Formula, Symmetry, System, Theory, Remark, Result
ordered Hf0.5Zr1.5Pd, "P4mm, #99", "Pt_Pd center (next to 8 Zr), 1 of 8 replaced", TM, -, DOS within ~0.4 eV of E_F 0.705 states/eV per atom
LiFeSiO4, Pc, "Na substituting for Li, 1 in 4", DFT (PBEsol), -, net magnetic moment of the simulation cell (spin only) 20 μ_B; maximum spin magnetic moment on a single atom 3.712 μ_B
B2 CdDy, -, -, PBEsol+SOC, -, net magnetization 2.3 μ_B/atom
Ag2GaMg6, "P-3m1, #164", -, OFR2, doubtful, DOS within ~0.4 eV of E_F 0.288 states/eV per atom
ordered Mg0.5Cd0.5Se, "P3m1, #156", "V_Cd^{×} center (site 1 of 3), 48-atom cell, μ_i = μ_i(pure element)", OFR2, doubtful: it includes the strain energy of another functional's geometry, formation energy E_f 3.7 eV
ordered In0.25Al0.75P, "P-4m2, #115", "Ga_Al center (site 1 of 2), 1 of 12 replaced", PET-OMat-S (machine-learned potential), -, substitution energy 0.4 eV
pentavanadium octasulfide, "C2/m, #12", "Sb_V center (site 1 of 3), 1 of 10 replaced", PBEsol+DMFT, -, max. long-lived d moment (PM state) 2.121 μ_B; maximum instantaneous local moment of a d shell 2.497 μ_B
Cs2F5OSb(100) surface, "I4mm, #107", d_slab = 6.3 Å, DFT (r2SCAN), -, surface energy per unit area 0.1 J/m2
Ru6Co8CuAg, P1, -, DFT (r2SCAN), -, calculated energy band gap 0.0 eV
ZrSe2I2, -, "As substituting for Se (site 1 of 2) in a sheet, 1 in 12", hybrid DFT (HSE06), -, VBM depth below vacuum 5.8 eV
CuRu2PtZn, C2/c, -, hybrid DFT (HSE06), -, V/N 14 Å3/atom
Hf2S7SeSn2, "Pm, #6", "Bi_Sn center (next to 4 S and 2 Se), 1 of 4 replaced", HISS, -, calculated occupied-unoccupied gap 0.000 eV
Bi2IrSc4(100) surface, "I4/mcm, #140", d_slab = 11.0 Å, DFT (PBEsol), -, surface energy per unit area 1.2 J/m2
GeMgPdPt(110) surface, "F-43m, #216", d_slab = 8.8 Å, hybrid DFT (HSE06), -, calculated energy band gap 0.0 eV
AgCu5Pt4, -, "(101) film, t_film ≈ 8 Å, surface ∥ parent {501}_tet, Co replacing the outermost Cu", DFT (r2SCAN), -, calculated energy band gap 0.0 eV
D022 tantalum trialuminide, -, "Ir_Ta center, 1 of 9 replaced", hybrid DFT (HSE06), -, DOS within ~0.4 eV of E_F 0.146 states/eV per atom